Q: What does PET-MAD-S 1.6 (machine-learned potential) give for neutral V(Al) in Al3 Ga2 Ru1 Sc3 in #157 (27-atom cell, μi = μi(pure element))?
A: The defect formation energy is 2.74 eV.

Task: estimate the r²SCAN result for a (1 1 0)-oriented La1 Pd2 Sc1 surface in #123 (d_slab = 9.5 Å).
Answer: work function 2.90 eV

Task: estimate the GGA-PBEsol result for a (11-20)-oriented Bi1 La3 S2 surface in #164 (d_slab = 6.4 Å).
Answer: work function 3.01 eV

Q: What does MACE-MPA-0 (machine-learned potential) give for Ag8 As1 in #139 (remark: without LO-TO splitting)?
A: The ω_max(Γ) is 129 cm^-1.

Task: estimate the HSE result for a neutral Ba interstitial in Ba2RuN2 in I4/mmm (25-atom cell).
Answer: computed largest spacing between adjacent energy levels near the Fermi level 0.315 eV and computed energy gap between occupied and unoccupied states 0.000 eV

Task: estimate the PBE0 result for a neutral Cr interstitial in TlCrC2O6 in R-3 (30-atom cell).
Answer: computed largest spacing between adjacent energy levels near the Fermi level 2.514 eV, computed energy gap between occupied and unoccupied states 2.514 eV, net μ_spin per cell 15 μ_B and largest atomic spin magnetic moment 4.098 μ_B

Q: What does HSE give for a (0 0 1)-oriented Sc2 Te4 Y1 surface in #12 (d_slab = 19.2 Å) (remark: doubtful: it includes the strain energy of another functional's geometry)?
A: The surface energy σ is 0.90 J/m2.

Q: What does LDA give for Ag6 Nb1 Ta2 in #166 (remark: doubtful: it includes the strain energy of another functional's geometry)?
A: The ΔE_mix vs. P6/mmm NbAg2 and P6/mmm TaAg2 is -0.166 meV/atom.

Task: estimate the HSE result for B7 Nb6 Pt1 in #1 (closely spaced impurity pair).
Answer: average DOS within approximately ±0.4 eV of the Fermi level 0.257 states/eV per atom

Task: estimate the v2-sregTM result for an atomically thin sheet of Nb1 Te2 in #187 (thickness 1 layer).
Answer: work function 5.17 eV

Task: estimate the GGA-PBEsol result for neutral Ta(Ti) in B3 Ta1 Ti1 in #63 (50-atom cell, μi = μi(pure element)).
Answer: defect formation energy 0.75 eV

Task: estimate the GGA-PBEsol result for Ba2 Ca1 O6 Ta1 in #12.
Answer: average DOS within approximately ±0.4 eV of the Fermi level 0.889 states/eV per atom

Q: What does r2SCAN+rVV10 give for a sheet of InGaSe3 in Cmc21 (1 layer)?
A: The ionization potential is 6.45 eV.

Task: estimate the GGA-PBEsol result for a slab model of the (10-10) surface of As2 Mn1 Sc6 (approximately 12 Å thick, indexed in the ordered unit cell, with Ti on the outermost Sc sites).
Answer: mean nearest-neighbour distance 2.652 Å, vertical height h between the lowest and highest atoms 10.29 Å and nearest-neighbour distance from a substitution site to the rest of the slab 2.482 Å

Task: estimate the HSE result for a (11-20)-oriented Al1 Ga3 P3 Sb1 surface in #160 (d_slab = 9.9 Å).
Answer: computed bandgap energy 1.10 eV

Q: What does r²SCAN give for Te(S) in Be1 S2 Zn1 in #115 (1-in-16 replacement)?
A: The a is 3.643 Å, the c lattice constant is 5.236 Å, the mean dopant–neighbour distance over the 4 closest atoms is 2.461 Å and the volumetric strain based on volume per atom is 2.836 %.